DFT results

According to r²SCAN, a Ca_Mg center in Mg1 O1 Y3 in R-3m, #166 (on 1 of 7 sublattice sites) has a density of states N(E) averaged over approximately E_F ± 0.4 eV of 0.732 states/eV per atom.
At the r2SCAN+D3(BJ)-ATM level, O3 Sc1 Y1 in R-3, #148 shows a calculated direct gap E_g,dir of 5.146 eV.
At the GGA-PBEsol level, a Va_Pt[0] center (site 3 of 4) in Pt9 V2 Zn1 in P4/mmm, #123 (calculated in a cell of 48 atoms) shows a density of states N(E) averaged over approximately E_F ± 0.4 eV of 0.842 states/eV per atom, a spin polarisation in the vicinity of the Fermi level of 38.10 %, a net magnetic moment of the simulation cell (spin only) of 4.656 Bohr magnetons and a maximum spin magnetic moment on a single atom of 0.855 Bohr magnetons.
At the DD-r2SCANH level, a Ga_In[0] center in As3 Ga2 In1 in Pmm2, #25 (calculated in a cell of 24 atoms) shows a calculated widest DOS gap near the Fermi level E_F of 0.802 eV and a calculated electronic gap between occupied and empty levels of 0.802 eV.
According to N12, Bi substituting for Gd in M-type GdTaO4 in C2/c (1 in 4) has a calculated widest DOS gap near the Fermi level E_F of 1.882 eV and a calculated electronic gap between occupied and empty levels of 1.882 eV.
According to GGA-PBEsol, a N_i[0] center in Ir1 Mg1 Pt1 Zn1 in F-43m, #216 (32-atom cell, μ_i = μ_i(pure element)) has a defect formation energy of 2.88 eV.
According to HSE, the (110) surface of CaScHf2N4 in Imma (4.6 Å film) has a calculated energy band gap of 0.00 eV.
At the HSE level, Ge substituting for Ga (next to 4 P) in Ga3Al4P6As in R3m (1 in 9) (remark: doubtful) shows a net magnetic moment of the simulation cell (spin only) of 0.500 Bohr magnetons and a maximum spin magnetic moment on a single atom of 0.040 Bohr magnetons.
According to HSE, the (11-20) surface of LaRuSbO6 in P312 (7.9 Å film) has an EA of 4.51 eV.
At the GGA-PBEsol level, a neutral Ti interstitial in Zr2TiN in Immm (36-atom cell, from the pure elements) shows a defect formation energy of 3.67 eV.
According to SOGGA, a Nb_Hf center (13-fold site) in Hf4 Pd1 in I4/mmm, #139 (on 1 of 20 sublattice sites) has a density of states N(E) averaged over approximately E_F ± 0.4 eV of 1.002 states/eV per atom.
At the SevenNet-0 (machine-learned potential) level, AlB2-type TiB2 in P6/mmm shows an enthalpy of formation of -1.10 eV/atom. Experiment gives TiB2 (P6/mmm) a formation enthalpy of -323.84 kJ/mol (AlB2 type, 298 K).
At the GAM level, the (11-20) Co1 Pd3 surface in R-3m, #166 (8.1 Å thick film) shows a density of states N(E) averaged over approximately E_F ± 0.2 eV of 1.243 states/eV per atom, a spin polarisation in the vicinity of the Fermi level of -68.74 % and a maximum spin magnetic moment on a single atom of 2.212 Bohr magnetons.
According to GGA-PBEsol, the (10-10) hexagonal Laves phase GdOs2 surface (13.7 Å thick film) has an E_surf of 2.24 J m⁻².
At the GW (G₀W₀@r2SCAN) level, ordered Si0.75Ge0.25S in C2, #5 shows a calculated energy band gap of 1.31 eV.
At the LDA level, TiMoS2Se2 in P3m1 shows a density of states N(E) averaged over approximately E_F ± 0.4 eV of 0.298 states/eV per atom.
At the GGA-PBEsol level, Fe substituting for Ni in CoNi2Ga6 in P-3m1 (1 in 8) (remark: doubtful) shows a net magnetic moment of the simulation cell (spin only) of 1.023 Bohr magnetons.
At the HSE level, the (110) Te1 Y5 surface in P4/mmm, #123 (10.7 Å thick film) shows a work function of 2.81 eV.
At the r²SCAN level, a Hf_Ti[0] center in Hf1 Mo1 N4 Ti2 in P-3m1, #164 (32-atom cell, μ_i = μ_i(pure element)) (remark: doubtful) shows a defect formation energy of 0.43 eV.
At the HSE level, the (0001) surface of Fe4Co3 in R-3m (5.7 Å film) shows a calculated energy band gap of 0.00 eV.
According to r²SCAN, Np1 Pt1 in Cmcm, #63 (remark: doubtful: the cells may be in different spin or electronic states, so their differences needn't come from the stated change) has a magnetization M of 1.96 Bohr magnetons per atom.
According to r²SCAN, Ga1 Na1 Te2 in I-42d, #122 has an elastic stiffness constant C44 of 13.35 GPa, a ν (Hill average) of 0.364, a longitudinal wave speed c_L in a polycrystal of 2.800 km/s, a polycrystalline transverse sound velocity of 1.293 km/s and an elastic-constant Debye temperature T_D of 134.3 K.
According to HSE, Ni9 Ti2 Zr4 in Cm, #8 (remark: doubtful: it includes the strain energy of another functional's geometry) has an enthalpy of formation of -0.26 eV/atom.
At the r2SCAN+D3(BJ) level, a sheet of Ga6Te2Se3S in Cm (1 layer) shows a cleavage energy E_cl of 0.27 J m⁻².